First-principles data

V6InSb [Pm-3], (100) surface
functional: DFT-r2SCAN
specific surface energy: 1.87 J m⁻²

Ni3CuO4 (1 1 2) [C2/m, #12]
functional: r2SCAN+U
specific surface energy: 1.17 J m⁻²